Crystal & System & Theory & Remark & Shortest carbon–oxygen distance, from the molecule to the surface [angstrom] & Precursor Ru height relative to the top of the undisturbed layer (highest heavy atom) [angstrom] & sum of the Bader net atomic charges over the adsorbed molecule [e] \\
\hline
amorphous MoO3 with 4.1 OH per nm² (a model of molybdenum's native oxide) & tricarbonyl(trimethylenemethane)ruthenium adsorbed on a full inhibitor layer of bis(dimethylamino)dimethylsilane (bound by SiMe2(NMe2)2 + H* → SiC4H12N* + C2H7N; 2.0 per nm²), less one molecule per cell,, 1.46 nm² cell & r²SCAN+rVV10 & one patch of a glass that a learned potential made; the reference layer relaxed to a lower form & 3.03 & -1.5 & 0.00 \\